Calculated properties

Compound; System; Functional; Remark; Result
amorphous sp² network of BN; reaction B-N + H2S → B-SH + H-N of one molecule with one B-N bond, for cleavage of one 1.41 Å bond selected for a low transition-state energy, where the attacked B has 3 N neighbors and the departing N has 3 B neighbors, with angles of 112° and 123° to the bond at that N; rev-vdW-DF2 on r2SCAN+rVV10 geometries; "barely checked against measurements; the glass is a bond-switching model; other bonds change too; probably about 0.2 eV too low, to judge by coupled cluster on molecules; the highest of 2 saddles; the attacked bond doesn't fully break"; "transition-state energy (relative to the free gas and the empty glass) 0.00 eV; activation barrier (from the molecule's lowest state beside the bond) 0.49 eV"
a-SiC:H (42 at.% H, Si₄₀C₄₄H₆₀); reaction Si-C + HBr → Si-Br + H-C of one molecule with one Si-C bond, mean value for 3 representative bonds; PBE0-D3(BJ) on r2SCAN+rVV10 geometries; "barely checked against measurements; the glass is a bond-switching model; probably about 0.2 eV too low, to judge by coupled cluster on molecules; many such bonds gave no path; at some sites a higher saddle may lie on the way"; "transition-state energy (relative to the free gas and the empty glass) 2.33 eV; activation barrier (from the molecule's lowest state beside the bond) 1.06 eV"
amorphous-phase La₂Si₂O₇; reaction La-O + NH3 → La-NH2 + H-O of one molecule with one La-O bond, mean value for 3 representative bonds; r2SCAN on r2SCAN+rVV10 geometries; "barely checked against measurements; a learned potential made the glass; probably about 0.2 eV too low, to judge by coupled cluster on molecules; the search is unsure in glasses with a metal; at some sites the attacked bond doesn't fully break; a higher saddle may lie on the way; at some sites it includes a lasting rearrangement of the glass; at some sites a higher saddle may lie on the way"; transition-state energy (relative to the free gas and the empty glass) 1.89 eV
hydroxylated monoclinic HfO2(-111), with 2.3 terminal OH and 2.3 bridging OH per nm²; "reaction O-H* + Cu(hfac)(vtms) → O-Cu(vtms)* + Hhfac (first ligand exchange; vtms = vinyltrimethylsilane), 1.31 nm² cell"; ωB97M-V//r2SCAN+rVV10; "r2SCAN+rVV10 missed its lab check on barriers; a higher saddle may lie on the way; a lower path may exist"; "transition-state energy (relative to the separated reactants) -0.23 eV; reverse barrier (from the adsorbed products) 0.00 eV"
α-cristobalite SiO2(101) with 4.9 single silanols per nm²; "etch step (*O)2(*S)SiF + HF(g) + NH3(g) → (*O)2SiF2 + *SH + NH3(g) (HF breaking the Si-S back bond, with NH3 as the proton's relay; S in place of one of the site's O neighbours), 1.63 nm² cell"; HSE06-D3(BJ)//r2SCAN+rVV10; r2SCAN+rVV10 missed its lab check on barriers; "transition-state energy (relative to the separated reactants) -0.45 eV; reverse barrier (from the adsorbed products) 0.32 eV"
amorphous-phase InGaZnO₄; reaction In-O + H2 → In-H + H-O of one molecule with one In-O bond, at one 2.09 Å bond chosen for a low-lying TS, where the attacked In has 5 O neighbors and the leaving O has 1 Zn and 2 In, at 93° and 132° to the bond; PBE0-D3(BJ) on r2SCAN+rVV10 geometries; "barely checked against measurements; a learned potential made the glass; other bonds change too; probably about 0.2 eV too low, to judge by coupled cluster on molecules; the search is unsure in glasses with a metal; reducing the cations instead may be far more favourable; includes a lasting rearrangement of the glass"; transition-state energy (relative to the free gas and the empty glass) 0.56 eV
SiOₓ glass (x = 1.75, simulated as Si₄₀O₇₀); reaction Si-Si + HCl → Si-Cl + H-Si of one molecule with one Si-Si bond, mean value for 3 representative bonds; PBE0-D3(BJ) on r2SCAN+rVV10 geometries; "barely checked against measurements; the glass is a bond-switching model; probably about 0.2 eV too low, to judge by coupled cluster on molecules; many such bonds gave no path"; "transition-state energy (relative to the free gas and the empty glass) 1.65 eV; activation barrier (from the molecule's lowest state beside the bond) 1.88 eV"
amorphous-phase GeSe₂; reaction Ge-Se + HF → Ge-F + H-Se of one molecule with one Ge-Se bond, minimum from a search over such bonds; r2SCAN on r2SCAN+rVV10 geometries; "barely checked against measurements; a learned potential made the glass; probably about 0.2 eV too low, to judge by coupled cluster on molecules"; transition-state energy (relative to the free gas and the empty glass) 0.49 eV